Relaxed structures from a DFT study of an O vacancy near the interface of amorphous HfO2 on amorphous Al2O3

They can include metastable forms and reference structures, such as a clean host or a free molecule. Learned potentials proposed many of the starting structures, and made any amorphous part.

A periodic cell (Al104Hf80O315, charge -1, net moment 1 μB), relaxed in HSE06:
499
Lattice="11 11 0 -11 11 0 0 0 23.3476" pbc="T T T"
Al 3.301 7.192 0.047
Al -3.237 16.74 0.02
Al 3.298 18.176 0.01
O 0.77 4.531 0.151
Hf 0.051 6.564 0.235
O 0.746 15.536 0.153
Hf 0.018 17.571 0.268
Hf 1.198 20.538 0.313
Hf 1.168 9.514 0.387
Hf -6.283 13.297 0.449
Hf 4.698 13.311 0.415
O -1.315 3.079 0.515
O 3.769 5.489 0.545
O -8.585 11.201 0.494
O -1.325 14.065 0.503
O 3.745 16.471 0.513
O -3.878 7.26 0.599
O 7.081 7.27 0.625
O 2.39 11.176 0.565
Hf -2.825 12.828 0.814
Hf 8.166 12.842 0.782
Hf -6.489 10 0.973
Hf 4.48 10.028 0.999
O -0.951 8.227 1.15
Hf -2.936 8.937 1.095
Hf 8.015 8.968 1.09
O 1.721 18.639 1.149
O 1.733 7.611 1.178
O -1.017 19.212 1.158
O -6.59 7.828 1.325
O 4.398 7.864 1.368
O 8.583 10.985 1.438
O -3.531 4.963 1.55
O -2.421 10.965 1.474
O -3.559 16.012 1.628
O 1.016 1.97 1.673
O 0.997 12.966 1.699
O -4.697 9.815 1.806
O 6.284 9.868 1.82
Hf -5.678 5.844 1.865
Hf 5.344 5.843 1.89
O 5.043 14.782 1.929
O -0.796 5.669 2.015
O -6.609 12.127 1.994
O 4.377 12.181 1.992
O -5.944 14.755 1.964
O -0.854 16.624 2.015
Hf 0.084 3.789 2.159
Hf 0.05 14.788 2.161
O 0.815 20.94 2.294
O 0.846 9.806 2.386
O 6.998 12.761 2.511
O -7.637 9.921 2.603
O -3.954 12.741 2.611
O 3.406 9.968 2.682
Hf -8.659 11.74 2.75
Hf 2.36 11.771 2.801
O 1.643 4.413 3.067
Hf 2.889 8.029 3.121
O 1.589 15.44 3.104
Hf 2.838 18.987 3.067
Hf -0.409 19.483 3.136
Hf -0.358 8.256 3.16
O -2.58 8.989 3.172
O 8.404 9.078 3.174
Hf -2.593 5.235 3.285
O 3.891 6.298 3.349
O 3.837 17.265 3.29
Hf -3.636 10.867 3.386
Hf 7.358 10.94 3.397
Hf -2.585 16.281 3.376
O -1.427 3.496 3.547
O -4.391 6.445 3.477
O -1.498 14.462 3.498
O -4.426 17.487 3.536
Hf 5.283 13.645 3.612
O 1.196 7.153 3.733
Hf -5.704 13.646 3.678
O 1.074 18.313 3.697
O -7.511 12.824 4.135
O -1.617 6.897 4.224
O 3.491 12.866 4.151
O -1.609 18.013 4.161
O -3.862 3.956 4.34
O -3.936 14.949 4.343
O 9.01 11.63 4.398
O -9.743 11.871 4.44
O -2.04 11.528 4.459
O 1.278 11.829 4.472
Hf 2.575 5.18 4.633
O -6.51 15.238 4.617
O 4.565 15.252 4.611
Hf 2.65 16.083 4.643
O -4.665 9.708 4.731
Hf -3.571 7.886 4.755
Hf 7.474 7.98 4.793
O 6.396 9.773 4.787
O -7.796 8.547 4.927
O 3.239 8.516 5.008
O -0.251 9.097 4.98
O 6.486 12.538 4.986
Hf -2.611 13.476 5.024
O -0.309 20.222 4.987
O -4.545 12.513 5.13
Hf 8.423 13.522 5.099
Hf -0.228 11.062 5.467
Hf 10.747 11.155 5.49
O 1.877 3.523 5.588
O 1.951 14.462 5.608
Hf -5.296 16.576 5.61
O -3.246 17.027 5.711
Hf -5.314 5.51 5.794
O -3.318 6.051 5.882
O -5.279 7.552 5.872
O 5.782 7.596 5.917
Hf -6.383 9.254 6.028
O 4.234 11.224 5.959
O -0.978 15.998 6.002
O 1.292 17.02 6.012
Hf -0.482 18.152 6.003
O 1.3 6.033 6.09
Hf -0.499 7.153 6.13
O -6.832 11.243 6.098
Hf -8.366 12.643 6.091
O -0.752 13.029 6.149
O -0.969 5.069 6.221
O -2.448 8.591 6.226
Hf 4.628 9.247 6.155
Hf 2.67 12.575 6.232
O -0.738 2.079 6.256
O -2.429 19.569 6.333
O 3.766 16.902 6.437
O 3.803 5.896 6.461
O -9.583 11.049 6.82
O 1.37 10.959 6.824
O -2.918 14.116 6.892
O -2.937 3.192 6.95
Hf 5.724 12.202 6.975
O -6.637 13.787 6.999
O 4.406 13.793 6.979
Hf 0.604 15.093 6.966
Hf 0.638 4.115 7.075
O 7.788 11.808 7.128
Hf -5.359 12.201 7.195
O 0.899 19.22 7.245
O 0.905 8.173 7.349
O -1.128 10.596 7.401
O 9.924 10.591 7.412
Hf -2.57 16.055 7.42
O -3.298 11.775 7.521
O -4.72 15.983 7.47
Hf -2.603 5.098 7.555
Hf -3.091 9.796 7.603
Hf 2.465 17.937 7.631
O -4.787 4.945 7.66
Hf 2.576 6.982 7.689
Hf 7.939 9.851 7.699
O -5.138 10.069 7.701
O 1.665 2.443 7.839
O -7.331 8.648 7.843
O 5.878 10.221 7.752
O 1.493 13.416 7.81
O -1.28 17.757 7.805
O -1.44 6.946 7.899
O 3.708 8.715 7.952
Hf -1.661 1.723 8.128
Hf -1.589 12.754 8.059
O 1.573 16.224 8.348
Hf 0.638 20.931 8.309
O 1.525 5.345 8.447
Hf 0.611 9.902 8.37
O 3.518 11.79 8.353
O -0.953 14.769 8.379
O -0.916 3.743 8.497
Hf -6.079 15.02 8.613
O -7.134 11.739 8.704
O 5.97 13.064 8.839
Hf 4.918 14.821 8.786
O -5.004 13.326 8.934
O 7.891 8.58 9.231
O 4.185 5.916 9.293
O 0.014 0.946 9.351
O -2.617 9.239 9.409
Hf -6.734 9.863 9.427
O -0.049 11.778 9.37
O 4.138 16.771 9.421
O -2.644 16.407 9.49
O -2.615 5.499 9.582
Hf 4.208 10.329 9.583
Hf -8.786 12.637 9.617
Hf 2.102 12.666 9.609
O 3.224 3.502 9.666
O -8.922 10.306 9.749
O 2.018 10.272 9.775
O 3.182 14.433 9.788
Hf -1.609 18.213 9.782
O 2.057 18.239 9.816
O -0.12 19.702 9.837
Hf -1.596 7.341 9.902
O 8.487 13.412 9.923
O 2.286 7.282 9.997
O -5.209 8.417 10.039
O -0.006 8.63 9.953
O -2.141 13.129 9.982
Hf 2.261 5.194 10.299
Hf 2.156 16.196 10.276
O 6.023 10.859 10.449
Hf -1.367 4.12 10.548
O -5.199 10.91 10.475
O 0.791 14.687 10.506
Hf -1.419 14.99 10.49
O 0.829 3.835 10.626
Hf 6.718 12.783 10.685
O 5.888 14.76 10.69
Hf 4.499 7.188 10.842
O -5.368 14.98 10.776
Hf -6.382 7.027 10.896
O 3.651 11.953 10.926
Hf -5.425 12.882 10.881
Hf 7.553 9.631 10.989
O -0.45 16.946 10.954
O -0.517 6.055 11.064
Hf -3.782 9.585 11.096
O -7.432 8.817 11.16
O 3.721 8.99 11.19
Hf 10.185 11.665 11.234
Hf 1.466 19.776 11.24
Hf 1.536 8.885 11.348
Hf -0.826 11.809 11.305
O -7.31 12.524 11.267
O -2.676 7.845 11.521
O -2.418 18.878 11.535
O 1.263 1.401 11.586
O 1.262 12.398 11.587
O -2.763 11.236 11.785
O 8.143 11.536 11.843
O -0.897 2.596 11.936
O 6.206 6.574 11.916
O 3.308 5.97 12.008
O -4.84 6.319 12.025
O -2.751 15.413 12.004
Al -4.463 15.808 11.995
O 3.185 16.966 11.986
O -2.689 4.433 12.119
Al -4.444 4.53 12.127
O -0.014 10.08 12.124
O -0.832 13.677 12.099
O -0.038 21.045 12.131
Al 0.798 3.101 12.235
Al 0.895 14.11 12.201
Al 2.839 12.1 12.529
Al -8.283 12.194 12.737
O -4.533 13.04 12.69
O 6.54 13.296 12.724
Al -0.256 17.206 12.712
Al -0.247 6.253 12.812
O 1.159 7.383 12.838
O 1.091 18.404 12.781
Al -3.436 18.377 12.938
Al -3.55 7.252 12.98
O -4.241 9.027 12.998
O 7.061 9.162 12.977
O 0.697 15.726 13.047
O 0.511 4.686 13.162
O 2.162 10.426 13.188
O -8.89 10.482 13.263
Al -2.887 12.306 13.328
O 2.316 13.847 13.271
O 2.184 2.885 13.365
Al 8.197 12.447 13.423
O 4.311 11.643 13.528
O -1.895 17.265 13.535
O -1.926 6.364 13.615
Al 2.789 6.614 13.637
Al 2.716 17.619 13.604
O -6.76 11.636 13.65
O -1.173 11.72 13.669
O 9.858 11.742 13.714
O -4.425 15.612 13.788
O -4.364 4.614 13.934
Al -10.654 10.662 13.897
Al 0.367 10.672 13.864
Al -2.637 15.528 13.931
Al -2.578 4.59 14.02
O -7.482 8.197 14.001
O 3.585 8.208 13.962
Al 5.629 12.615 14.096
Al 3.643 10.04 14.21
Al -5.371 12.521 14.187
Al -7.439 10.021 14.276
O -2.379 13.794 14.273
O -2.246 2.874 14.352
O 4.4 5.885 14.472
O -3.984 11.434 14.514
O 7.023 11.563 14.518
O 4.369 16.864 14.467
Al 6.887 9.785 14.614
Al 1.544 15.065 14.617
Al 1.519 4.062 14.692
O 6.791 7.299 14.684
Al -4.178 9.665 14.659
O -4.255 7.293 14.756
O 0.862 12.2 14.875
Al -0.782 13.108 14.89
O 0.881 1.187 14.952
Al -0.715 2.109 14.999
Al -6.122 7.53 15.018
Al 4.944 7.557 14.987
O 1.937 16.829 15.042
O 1.972 5.814 15.057
Al -5.589 15.617 15.097
Al 5.383 15.621 15.14
O 5.23 9.518 15.226
O -0.158 9.639 15.208
O -0.182 20.63 15.233
O -5.833 9.485 15.298
O -0.158 14.802 15.3
O -5.742 13.805 15.364
O 5.213 13.804 15.374
O -0.108 3.784 15.465
O -2.763 9.162 15.6
O 8.216 9.2 15.633
O 3.146 10.862 15.721
O -2.541 5.217 15.838
O -7.913 10.811 15.798
O -2.581 16.174 15.773
Al -2.769 7.287 15.878
O 2.415 14.206 15.945
Al -2.805 18.321 15.876
O 2.459 3.188 15.986
Al 2.216 12.365 15.981
Al -8.773 12.345 16.061
O -0.995 7.082 16.221
O -1.04 18.073 16.194
Al -1.669 10.408 16.33
O -1.363 12.208 16.302
Al 9.325 10.407 16.377
O 9.651 12.197 16.358
Al -0.767 16.167 16.398
Al -0.726 5.189 16.481
Al 0.073 8.461 16.501
Al 0.039 19.44 16.512
O 4.333 7.36 16.643
O -6.683 7.342 16.682
Al 2.296 6.259 16.797
Al 2.248 17.248 16.783
O -5.142 15.877 16.858
O 5.852 15.895 16.879
Al -6.643 10.31 17.007
Al 4.356 10.337 16.983
O 1.648 7.929 17.135
Al -5.481 13.413 17.142
Al 5.513 13.405 17.142
O 1.615 18.914 17.148
Al -3.371 4.68 17.343
O -5.691 11.739 17.314
Al -3.358 15.657 17.312
O 0.706 16.5 17.326
O 0.755 5.527 17.379
O 5.328 11.734 17.386
O -3.741 13.847 17.357
O 7.256 13.865 17.354
O -3.625 7.168 17.482
O -3.649 18.167 17.463
O -0.642 9.704 17.622
O -2.975 10.968 17.599
O 8.01 10.982 17.616
Al -2.483 12.646 17.555
Al 8.504 12.655 17.575
O 2.481 12.556 17.7
Al 2.532 14.389 17.748
O -0.652 20.684 17.651
Al 2.565 3.397 17.782
Al -5.369 7.627 17.798
Al 5.615 7.631 17.796
O -8.5 12.558 17.766
O 3.218 5.183 17.88
O -1.411 15.377 17.922
O 3.176 16.177 17.863
O -1.374 4.396 17.979
O -5.459 9.345 18.023
O 5.511 9.345 17.991
O -8.034 10.071 18.208
O 2.954 10.09 18.162
Al 4.924 4.985 18.442
O -6.573 14.174 18.409
O 4.399 14.179 18.379
Al 4.881 15.994 18.431
Al 2.13 8.673 18.673
Al -4.115 10.258 18.695
Al 6.831 10.284 18.676
Al 2.114 19.658 18.681
O 1.167 14.546 18.927
O 1.202 3.554 18.961
Al 0.182 5.048 19.049
Al 0.155 16.045 19.008
O -3.381 16.129 19.05
O -1.859 2.056 19.134
O -3.367 5.137 19.075
O -1.866 13.052 19.126
O -5.683 6.59 19.156
O 5.323 6.591 19.158
Al -0.302 10.386 19.227
Al 2.68 11.527 19.214
Al -0.299 21.381 19.247
Al -2.977 6.984 19.269
Al -8.303 11.512 19.258
Al -3.006 17.985 19.256
O -1.262 6.897 19.525
O -3.334 8.874 19.503
O 7.611 8.878 19.477
O 0.857 11.65 19.533
O -1.287 17.9 19.503
Al -2.162 3.848 19.59
O -10.133 11.64 19.565
Al -2.18 14.843 19.572
O 0.689 8.999 19.659
O 0.684 19.989 19.682
O 3.063 7.94 19.942
O 1.111 17.262 19.942
O 3.057 18.928 19.942
O 1.13 6.265 19.982
O -4.286 11.437 20.086
O 6.693 11.444 20.088
Al 1.022 2.315 20.206
O 2.752 13.011 20.247
Al 1 13.321 20.192
O 5.339 15.45 20.238
O -8.228 13.001 20.296
O -5.636 15.453 20.267
O -1.535 10.791 20.395
O 9.441 10.775 20.385
Al -7.01 14.231 20.398
Al 3.967 14.233 20.37
Al 0.021 7.573 20.459
O -7.205 10.655 20.535
O 3.763 10.661 20.517
Al -2.726 12.286 20.529
Al 8.261 12.283 20.518
O -0.73 15.23 20.536
Al -0.005 18.557 20.457
O -0.714 4.22 20.56
Al 2.706 6.335 20.793
O 7.83 14.047 20.834
Al 2.68 17.326 20.778
O -3.154 14.048 20.853
Al -5.279 6.104 20.958
Al 5.725 6.108 20.984
O -3.74 6.997 20.984
O -3.746 18.006 20.979
O 3.003 4.557 21.133
Al -7.01 8.897 21.134
O 2.975 15.55 21.113
Al -3.744 8.731 21.209
Al 7.229 8.743 21.187
Al 3.966 8.914 21.151
Al 5.265 11.323 21.243
Al -5.703 11.317 21.255
O -5.914 13.263 21.426
O 5.055 13.265 21.4
O -5.328 9.387 21.525
O 5.648 9.403 21.519
Al -4.596 14.506 21.647
Al 6.382 14.501 21.614
O -6.677 6.981 21.703
O 4.325 6.991 21.717
O 0.512 2.431 21.919
O 0.492 13.428 21.91
Al -1.46 10.634 22.142
Al 9.518 10.625 22.135
O 0.069 8.101 22.166
O 0.04 19.084 22.168
O -2.528 12.016 22.307
O 8.476 12.027 22.285
Al -0.608 3.879 22.367
O -4.602 5.109 22.367
O 1.952 6.372 22.436
O -2.612 9.316 22.438
O 8.348 9.323 22.433
Al -0.627 14.884 22.355
O -4.59 16.114 22.401
O 1.929 17.37 22.418
O -1.555 5.541 22.724
O -1.577 16.54 22.735
O -7.87 8.986 22.771
O 3.114 8.991 22.796
Al 2.529 4.601 22.909
O -10.941 10.945 22.86
O 0.061 10.965 22.914
Al 2.496 15.587 22.891
O -5.815 11.403 23.031
O 5.129 11.41 23.021
O -8.14 13.842 23.238
O 2.824 13.823 23.225
Al 1.389 1.611 23.287
Al -3.233 5.734 23.307
Al 1.344 12.578 23.308
O -4.359 13.742 23.306
O 6.62 13.737 23.259

A periodic cell (Al104Hf80O315, charge -2), relaxed in HSE06:
499
Lattice="11 11 0 -11 11 0 0 0 23.3476" pbc="T T T"
Al 3.304 7.192 0.05
Al -3.233 16.737 0.023
Al 3.299 18.176 0.008
O 0.749 15.535 0.148
O 0.774 4.529 0.154
Hf 0.052 6.561 0.247
Hf 0.022 17.571 0.265
Hf 1.196 20.539 0.313
Hf 1.172 9.516 0.38
Hf 4.702 13.308 0.413
O -1.312 3.075 0.518
O 3.772 5.488 0.544
O -8.584 11.2 0.488
O 2.391 11.179 0.55
Hf -6.278 13.3 0.453
O -1.325 14.064 0.499
O 3.748 16.471 0.508
O -3.879 7.251 0.608
O 7.088 7.269 0.621
Hf -2.823 12.825 0.814
Hf 8.166 12.841 0.78
Hf -6.489 10.001 0.97
Hf 4.483 10.028 0.999
Hf -2.942 8.934 1.097
Hf 8.022 8.967 1.089
O 1.726 18.638 1.141
O 1.735 7.615 1.176
O -0.963 8.213 1.155
O -1.006 19.216 1.151
O -6.588 7.828 1.321
O 4.404 7.862 1.368
O 8.587 10.982 1.422
O -2.418 10.962 1.468
O -3.528 4.954 1.562
O -3.557 16.01 1.63
O 1.023 1.97 1.674
O 0.999 12.968 1.691
O -4.698 9.818 1.805
O 6.287 9.864 1.817
Hf -5.676 5.839 1.866
Hf 5.348 5.843 1.895
O 5.041 14.779 1.922
O -0.799 5.653 2.016
O -6.61 12.125 1.99
O 4.373 12.175 1.986
O -5.941 14.755 1.966
O -0.851 16.623 2.009
Hf 0.081 3.784 2.174
Hf 0.051 14.788 2.158
O 0.819 20.94 2.289
O 0.83 9.823 2.369
O 6.988 12.753 2.493
O -7.634 9.92 2.6
O -3.961 12.737 2.598
O 3.393 9.964 2.669
Hf -8.653 11.739 2.751
Hf 2.355 11.771 2.799
O 1.639 4.418 3.076
Hf 2.895 8.025 3.127
O 1.59 15.435 3.1
Hf 2.844 18.983 3.062
Hf -0.402 19.48 3.135
Hf -0.361 8.279 3.163
O -2.585 8.996 3.173
O 8.411 9.074 3.166
Hf -2.593 5.224 3.306
O 3.892 6.292 3.347
O 3.837 17.259 3.284
Hf -3.638 10.872 3.393
Hf 7.36 10.938 3.396
Hf -2.582 16.279 3.382
O -4.398 6.437 3.48
O -1.494 14.457 3.493
O -4.422 17.487 3.537
O -1.43 3.486 3.558
Hf 5.279 13.639 3.61
O 1.19 7.174 3.726
Hf -5.695 13.646 3.683
O 1.083 18.306 3.681
O -7.5 12.824 4.133
O 3.49 12.857 4.149
O -1.617 6.902 4.215
O -1.602 18.008 4.153
O -3.928 14.944 4.342
O -3.865 3.941 4.351
O 9.023 11.626 4.372
O -9.732 11.876 4.437
O -2.036 11.534 4.456
O 1.269 11.829 4.462
Hf 2.585 5.174 4.644
O -6.499 15.237 4.621
O 4.561 15.247 4.608
Hf 2.646 16.081 4.645
O -4.67 9.704 4.726
Hf -3.572 7.883 4.752
Hf 7.483 7.982 4.797
O 6.417 9.771 4.787
O -7.792 8.544 4.921
O 3.257 8.519 5.002
O -0.257 9.109 4.98
O 6.473 12.523 4.959
Hf -2.602 13.478 5.031
O -0.292 20.227 4.973
O -4.533 12.502 5.118
Hf 8.415 13.494 5.122
Hf -0.224 11.07 5.474
Hf 10.753 11.161 5.484
O 1.89 3.52 5.592
O 1.954 14.457 5.607
Hf -5.295 16.582 5.619
O -3.24 17.025 5.71
Hf -5.314 5.505 5.788
O -3.312 6.042 5.866
O -5.273 7.55 5.877
O 5.794 7.6 5.921
Hf -6.382 9.248 6.029
O 4.234 11.215 5.964
O -0.986 15.979 5.993
O 1.281 17.014 6.006
Hf -0.502 18.152 6.009
O 1.3 6.037 6.079
Hf -0.504 7.151 6.126
O -6.824 11.238 6.095
Hf -8.356 12.642 6.094
O -0.733 2.078 6.247
O -0.963 5.077 6.223
O -2.452 8.591 6.219
Hf 4.629 9.242 6.184
O -0.75 13.033 6.157
Hf 2.686 12.575 6.252
O -2.386 19.551 6.321
O 3.762 16.907 6.423
O 3.806 5.904 6.455
O -9.567 11.044 6.81
O 1.37 10.961 6.824
O -2.924 14.107 6.898
O -2.928 3.199 6.962
O 7.82 11.819 7.007
Hf 5.739 12.187 6.975
O -6.627 13.78 7.003
O 4.404 13.778 6.977
Hf 0.6 15.079 6.962
Hf 0.645 4.114 7.083
Hf -5.359 12.195 7.202
O 0.891 19.218 7.236
O 0.894 8.175 7.337
O -1.132 10.595 7.403
O 9.945 10.592 7.395
Hf -2.57 16.048 7.423
O -3.301 11.767 7.523
O -4.716 15.977 7.468
Hf -2.597 5.099 7.556
Hf -3.09 9.79 7.605
Hf 2.451 17.931 7.619
O -4.79 4.947 7.651
Hf 2.562 6.989 7.687
Hf 7.958 9.874 7.674
O -5.138 10.056 7.702
O 5.919 10.227 7.729
O 1.67 2.432 7.839
O -7.337 8.639 7.839
O 1.5 13.41 7.813
O -1.265 17.727 7.811
O -1.451 6.954 7.895
O 3.696 8.709 7.942
Hf -1.673 1.713 8.129
Hf -1.594 12.751 8.07
O 1.587 16.205 8.334
Hf 0.648 20.935 8.299
O 1.56 5.324 8.435
Hf 0.609 9.899 8.37
O 3.536 11.775 8.383
O -0.954 14.763 8.383
O -0.895 3.758 8.494
Hf -6.064 15.019 8.632
O -7.127 11.725 8.702
O 6.03 13.087 8.802
Hf 4.928 14.806 8.785
O -4.998 13.312 8.94
O 7.915 8.562 9.174
O 0.016 0.93 9.349
O 4.229 5.913 9.323
O -2.63 9.24 9.415
Hf -6.735 9.844 9.426
O -0.062 11.778 9.37
O 4.147 16.764 9.426
O -2.654 16.403 9.489
O -2.613 5.497 9.579
Hf -8.773 12.635 9.617
Hf 2.112 12.637 9.613
O 3.239 3.491 9.66
O -8.913 10.295 9.749
Hf 4.203 10.293 9.684
O 1.99 10.271 9.785
O 3.187 14.421 9.786
Hf -1.62 18.224 9.782
O 2.029 18.226 9.797
O -0.131 19.718 9.829
Hf -1.616 7.34 9.903
O 2.269 7.283 9.939
O -0.032 8.627 9.936
O 8.533 13.45 9.914
O -5.208 8.404 10.045
O -2.155 13.133 9.986
Hf 2.32 5.221 10.306
Hf 2.167 16.183 10.262
Hf -1.34 4.13 10.545
O -5.207 10.893 10.48
O 5.94 10.968 10.505
O 0.779 14.712 10.521
Hf -1.431 15.002 10.495
O 0.854 3.88 10.645
Hf 6.771 12.788 10.664
O 5.903 14.759 10.677
Hf 4.577 7.268 10.814
O -5.36 14.958 10.783
Hf -6.367 7.006 10.904
Hf 7.349 9.537 10.913
Hf -5.413 12.868 10.886
O 3.595 11.945 10.965
O -0.48 16.957 10.971
O -0.539 6.077 11.079
Hf -3.786 9.582 11.106
O -7.438 8.79 11.152
Hf 10.169 11.658 11.225
Hf 1.458 19.762 11.222
Hf 1.498 8.86 11.346
O 3.612 8.978 11.264
Hf -0.831 11.813 11.305
O -7.3 12.521 11.27
O -2.69 7.842 11.529
O -2.476 18.871 11.509
O 1.272 1.408 11.578
O 1.229 12.408 11.602
O -2.774 11.237 11.795
O 8.143 11.539 11.819
O -0.879 2.588 11.923
O 6.186 6.55 11.941
O 3.284 6.002 12.009
O -4.837 6.293 12.033
O -2.762 15.418 12.017
Al -4.48 15.795 12.011
O 3.173 16.965 11.983
O -2.674 4.429 12.124
Al -4.433 4.493 12.135
O -0.033 10.081 12.128
O -0.855 13.684 12.102
O -0.023 21.047 12.119
Al 0.807 3.109 12.23
Al 0.872 14.122 12.208
Al 2.802 12.104 12.557
Al -8.282 12.198 12.734
O -4.531 13.041 12.701
O 6.541 13.319 12.715
Al -0.271 17.213 12.721
Al -0.262 6.252 12.823
O 1.084 18.406 12.785
O 1.131 7.389 12.854
Al -3.458 18.376 12.934
Al -3.561 7.239 12.986
O -4.257 9.019 13.006
O 7.001 9.146 12.958
O 0.669 15.731 13.067
O 0.479 4.679 13.181
O 2.133 10.443 13.225
O -8.887 10.494 13.273
Al -2.887 12.309 13.336
O 2.29 13.857 13.283
O 2.185 2.89 13.369
Al 8.196 12.436 13.402
O 4.291 11.65 13.543
O -1.913 17.281 13.545
O -1.94 6.37 13.633
Al 2.781 6.623 13.629
O -6.755 11.636 13.65
Al 2.703 17.622 13.599
O -1.178 11.725 13.679
O 9.859 11.735 13.708
O -4.437 15.595 13.805
O -4.355 4.614 13.944
Al -10.653 10.66 13.886
Al 0.355 10.674 13.87
Al -2.647 15.529 13.936
Al -2.57 4.582 14.021
O -7.488 8.198 14.004
O 3.562 8.213 14.001
Al 5.625 12.618 14.076
Al 3.623 10.043 14.221
Al -5.37 12.521 14.192
O -2.245 2.864 14.343
Al -7.439 10.025 14.279
O -2.383 13.797 14.287
O 4.393 5.882 14.485
O -3.986 11.431 14.524
O 7.015 11.558 14.495
O 4.365 16.86 14.461
Al 6.871 9.781 14.594
Al 1.535 15.066 14.624
Al 1.509 4.067 14.694
O 6.777 7.298 14.691
Al -4.183 9.661 14.664
O -4.266 7.287 14.764
O 0.852 12.204 14.892
Al -0.786 13.109 14.901
O 0.877 1.187 14.955
Al -0.718 2.105 14.993
Al -6.131 7.524 15.016
Al 4.931 7.555 14.996
O 1.935 16.832 15.045
O 1.966 5.817 15.056
Al -5.602 15.61 15.109
Al 5.381 15.619 15.136
O 5.223 9.522 15.241
O -0.172 9.64 15.216
O -0.181 20.627 15.226
O -5.838 9.485 15.306
O -0.161 14.801 15.317
O -5.748 13.791 15.384
O 5.213 13.802 15.368
O -0.112 3.775 15.482
O -2.768 9.156 15.603
O 8.211 9.202 15.61
O 3.139 10.865 15.736
O -2.536 5.209 15.846
O -7.903 10.826 15.801
O -2.583 16.175 15.776
Al -2.768 7.279 15.871
Al -2.809 18.321 15.865
O 2.458 3.194 15.987
Al 2.212 12.366 15.988
O 2.414 14.209 15.951
Al -8.775 12.353 16.058
O -0.995 7.078 16.229
O -1.044 18.075 16.195
Al -1.673 10.403 16.333
O -1.365 12.204 16.31
Al 9.32 10.405 16.363
O 9.644 12.193 16.352
Al -0.769 16.169 16.402
Al -0.721 5.187 16.49
Al 0.07 8.459 16.505
Al 0.037 19.441 16.508
O -6.695 7.33 16.68
O 4.323 7.356 16.656
Al 2.307 6.264 16.792
Al 2.25 17.25 16.784
O -5.142 15.876 16.864
O 5.843 15.894 16.879
Al -6.647 10.307 17.011
Al 4.36 10.335 16.98
O 1.646 7.931 17.138
Al 5.511 13.404 17.135
O 1.613 18.916 17.146
Al -5.481 13.399 17.159
Al -3.383 4.684 17.341
Al -3.359 15.653 17.313
O 0.704 16.504 17.329
O 0.767 5.527 17.381
O -5.678 11.723 17.361
O 5.327 11.734 17.39
O -3.743 13.843 17.366
O 7.255 13.867 17.351
O -3.63 7.16 17.478
O -3.648 18.171 17.46
O -0.646 9.7 17.629
O -2.981 10.966 17.597
O 8.005 10.978 17.608
Al -2.484 12.642 17.559
Al 8.499 12.652 17.569
O -0.657 20.686 17.643
O 2.476 12.558 17.707
Al 2.568 3.402 17.78
Al -5.375 7.616 17.792
Al 5.615 7.63 17.797
O -8.493 12.562 17.765
Al 2.528 14.389 17.752
O 3.222 5.182 17.882
O -1.414 15.374 17.923
O 3.171 16.176 17.871
O -1.355 4.404 17.995
O -5.474 9.331 18.021
O 5.511 9.344 17.997
O -8.043 10.073 18.206
O 2.958 10.089 18.167
Al 4.927 4.984 18.447
O -6.572 14.172 18.415
O 4.398 14.177 18.38
Al 4.875 15.99 18.432
Al 2.13 8.673 18.674
Al -4.14 10.269 18.683
Al 6.834 10.281 18.676
Al 2.109 19.658 18.68
O 1.162 14.547 18.929
O 1.211 3.551 18.965
Al 0.192 5.04 19.047
Al 0.151 16.049 19.009
O -3.383 16.128 19.049
O -1.861 2.056 19.125
O -3.364 5.138 19.072
O -1.863 13.047 19.128
O -5.689 6.585 19.154
O 5.328 6.591 19.16
Al -0.303 10.382 19.231
Al 2.681 11.525 19.216
Al -0.303 21.383 19.24
Al -2.982 6.993 19.265
Al -8.303 11.514 19.256
Al -3.004 17.984 19.25
O -1.272 6.917 19.536
O -3.351 8.883 19.492
O 7.62 8.878 19.475
O 0.856 11.647 19.536
O -1.284 17.891 19.496
Al -2.156 3.85 19.589
O -10.135 11.642 19.56
Al -2.181 14.841 19.572
O 0.693 8.998 19.666
O 0.677 19.989 19.677
O 3.063 7.937 19.942
O 1.113 17.263 19.941
O 3.054 18.93 19.94
O 1.125 6.263 19.987
O -4.289 11.438 20.087
O 6.695 11.442 20.085
Al 1.022 2.314 20.211
O 2.751 13.01 20.249
Al 0.999 13.318 20.191
O 5.342 15.449 20.24
O -8.228 12.997 20.301
O -5.638 15.454 20.27
O -1.538 10.785 20.398
O 9.441 10.778 20.381
Al -7.012 14.23 20.401
Al 3.969 14.23 20.37
Al 0.019 7.574 20.466
O -7.204 10.655 20.53
O 3.764 10.66 20.52
Al -2.727 12.282 20.529
Al 8.262 12.285 20.512
O -0.733 15.231 20.536
Al -0.006 18.555 20.453
O -0.709 4.213 20.565
Al 2.704 6.333 20.796
O -3.157 14.044 20.847
O 7.83 14.048 20.826
Al 2.682 17.326 20.775
Al -5.277 6.104 20.958
Al 5.728 6.109 20.985
O -3.746 7.005 20.975
O -3.742 18.005 20.974
O 3.001 4.556 21.134
Al -7.011 8.897 21.132
Al 3.969 8.911 21.15
O 2.977 15.55 21.108
Al -3.747 8.738 21.2
Al 7.234 8.741 21.184
Al 5.269 11.321 21.241
Al -5.705 11.32 21.255
O -5.914 13.264 21.426
O 5.059 13.261 21.396
O -5.331 9.39 21.527
O 5.652 9.4 21.509
Al -4.595 14.506 21.647
Al 6.385 14.501 21.611
O -6.676 6.981 21.698
O 4.328 6.99 21.717
O 0.518 2.428 21.923
O 0.493 13.428 21.907
Al -1.465 10.63 22.146
Al 9.515 10.628 22.132
O 0.072 8.1 22.174
O 0.038 19.077 22.161
O -2.531 12.014 22.305
O 8.475 12.03 22.279
Al -0.603 3.878 22.374
O -4.591 5.11 22.365
O 1.955 6.372 22.438
O -2.618 9.313 22.437
O 8.35 9.322 22.427
Al -0.626 14.885 22.355
O -4.584 16.114 22.399
O 1.932 17.369 22.414
O -1.553 5.539 22.728
O -1.575 16.538 22.734
O -7.869 8.986 22.766
O 3.122 8.989 22.794
Al 2.531 4.603 22.912
O 0.059 10.963 22.908
Al 2.499 15.588 22.888
O 0.057 21.939 22.854
O -5.813 11.406 23.03
O 5.138 11.407 23.018
O -8.134 13.844 23.239
O 2.829 13.824 23.218
Al 1.399 1.616 23.291
Al -3.228 5.725 23.323
Al 1.348 12.58 23.302
O -4.355 13.743 23.303
O 6.622 13.739 23.253
